Calculated properties

compound; symmetry; case; functional; remark; result
Ga2Al2N3Sb; Cmm2; -; vdW-DF-cx; -; density of states within about 0.2 eV of the Fermi level 0.308 states/eV per atom
VAgGa; P4/nmm; -; r²SCAN; -; "density of states within about 0.2 eV of the Fermi level 0.455 states/eV per atom; Drude plasma energy (mean over directions) 4.485 eV; Drude plasma energy (in the basal plane) 5.358 eV; Drude plasma energy (along c) 1.712 eV; resistivity times mean free path, ρλ (mean over directions) 13.88 10⁻¹⁶ Ω m²; resistivity times mean free path, ρλ (in the basal plane) 9.766 10⁻¹⁶ Ω m²"
Pb₄Bi; P-3m1; -; HSE06; -; density of states within about 0.2 eV of the Fermi level 0.524 states/eV per atom
NbPt2Cu; Pmmm; -; r²SCAN; -; "density of states within about 0.2 eV of the Fermi level 0.495 states/eV per atom; mean Fermi velocity 5.772 10⁵ m/s"
Hf2Zr2CN3; P3m1; -; optB88-vdW; -; density of states within about 0.2 eV of the Fermi level 0.265 states/eV per atom
LaAuMn₂; R3m; -; revTPSS; not the ground state; "density of states within about 0.2 eV of the Fermi level 0.834 states/eV per atom; mean Fermi velocity 2.548 10⁵ m/s; spin polarisation near the Fermi level -37.78 %; largest spin moment on one atom 3.807 μB"
Au2Al; C2/m; -; N12; -; density of states within about 0.2 eV of the Fermi level 0.259 states/eV per atom
Ga₂Al₃; R-3m; -; HSE06; -; density of states within about 0.2 eV of the Fermi level 0.354 states/eV per atom
TaV₂N₃; P4/mmm; -; PBEsol; -; "density of states within about 0.2 eV of the Fermi level 0.782 states/eV per atom; shear modulus (Hill average) 101.3 GPa; Young's modulus (Hill average) 271.9 GPa; elastic constant C11 540.6 GPa; elastic constant C12 141.6 GPa; elastic constant C13 182.1 GPa"
AgZnSbO4; I-4; on the lattice of AgZnPO4; PBEsol+U; -; density of states within about 0.2 eV of the Fermi level 0.220 states/eV per atom
LaAg2GeSi; I4mm; -1.2% biaxial strain in the (001) plane; HISS; -; "density of states within about 0.2 eV of the Fermi level 0.178 states/eV per atom; energy relative to the unstrained cell 3.096 meV/atom; mean in-plane stress, positive in tension -2.167 GPa"
Ag₅Sn; C2; biaxial ε_∥ = -1%, (100) plane; r2SCAN+SOC; -; density of states within about 0.2 eV of the Fermi level 0.274 states/eV per atom